DFT results

Q: What does HSE06 give for a Li-on-Al substitution paired with H at an interstitial site in 2H-AlN (charge +1, spin 1, about Cs symmetry, nucleus: Li with 4 N at 1.90 to 2.16 Å, 1 H at 1.91 Å and 3 Al at 2.50 to 2.54 Å, part of the defect, 2.03 Å from the atom with the most spin) (remark: the ground state is unsure)?
A: The A(⁷Li) principal value (smallest in magnitude) is 7.76 MHz, the intermediate-magnitude principal value of the ⁷Li hyperfine tensor is 12.0 MHz and the ⁷Li A-tensor eigenvalue with the largest absolute value is 17.2 MHz.